DFT results

Crystal; Symmetry; Case; Method; Remark; Result
ordered SrSe₀.₂S₀.₈; C2/m; Cr-for-Sr substitution, 4i position, fractional coordinates 0.2, 0, 0.8; HSE06; -; "transition level above valence band (+1/0) 1.25 eV; transition level below conduction band (+1/0) 2.04 eV; transition level above valence band (0/-1) 2.68 eV; transition level below conduction band (0/-1) 0.61 eV"
ordered GaSb₀.₅P₀.₅; I4̄2d; -; r2SCAN with HSE06 band edges; -; "p type limit above valence band -0.75 eV; n type limit below conduction band 0.06 eV"
BaNi₂Ge; Pmmn; (011) slab, outermost layer Ba, subsurface Ni; r²SCAN; -; tensile surface stress averaged over directions 1.2 N/m
BiScO₄; P2/c; (010) slab, outermost layer 2 O, subsurface Sc; r²SCAN; -; outer atoms move out from slab middle (O) -0.01 Å
Sc₂Se₃; Fddd; (001) slab, outermost layer ScSe₂, subsurface Sc₂Se₂; r²SCAN; -; surface energy 0.50 J/m²
Ga2AlN3; Imm2; Ga on Al's site, in the growth that favours it most; r2SCAN with HSE06 band edges; -; formation energy with Fermi level in mid gap 0.07 eV
AgCuInGaTe₄; I4̄; Sn-for-In substitution; r2SCAN+rVV10 with HSE06 band edges; -; "zero phonon line (hole capture at charge 0) 0.68 eV; relaxation energy (hole capture at charge 0) 0.15 eV; mean phonon energy (hole capture at charge 0) 15 meV; lower bound on the Huang Rhys factor (hole capture at charge 0) 10.0; classical barrier to nonradiative capture (hole capture at charge 0) 0.45 eV; emission peak if radiative (hole capture at charge 0) 0.52 eV"
YSb3O9; P21/m; Y migration by the vacancy mechanism, charge: 3, path: the easiest; HSE06 on a learned potential's paths; -; migration barrier 3.78 eV
ThRh₄B₄; P4₂/nmc; (001) slab, outermost layer Rh₂B₂, subsurface Rh₂B₂; r²SCAN; -; work function 4.89 eV
Ca₃Ga₂P₄; C2/c; vacancy on the P sublattice, 8f site at (0.15, 0.09, 0.94), most favorable growth conditions for the defect; r2SCAN with HSE06 band edges; further charges may be stable; formation energy with Fermi level at valence band top (charge -3) 5.95 eV
Sc₃Ni₂Si₄; Pnma; (001) slab, outermost layer Sc, subsurface Si and Si; r²SCAN; -; work function 4.21 eV
perovskite SrSnO₃; Pnma; antisite Sr on the Sn sublattice; r2SCAN with HSE06 band edges; further charges may be stable; "zero phonon line (electron capture at charge -1) 1.98 eV; relaxation energy (electron capture at charge -1) 1.36 eV; mean phonon energy (electron capture at charge -1) 52 meV; lower bound on the Huang Rhys factor (electron capture at charge -1) 26.3; classical barrier to nonradiative capture (electron capture at charge -1) 0.07 eV"
Mg₀.₇₆₇Sc₀.₂₃₃S; Fm3̄m; random solid solution; r²SCAN; -; volume 17.7 Å³ per atom
AgCuCdSiSe₄; I4̄; Al-for-Si substitution; r2SCAN with HSE06 band edges; -; "unpaired electrons (charge 0) 1; unpaired electrons (charge -1) 0.00"
Cs₃AsSe₄; Pnma; (001) slab, outermost layer Se, subsurface 2 Cs, from the bulk band edges; HSE06; -; electron affinity 2.18 eV
Gd₇O₁₂; R3̄; neutral vacancy on the Gd sublattice, 3a position, fractional coordinates 0, 0, 0, gadolinium-rich environment; r²SCAN; -; "unrelaxed formation energy 13.58 eV; change of net moment -8 μB"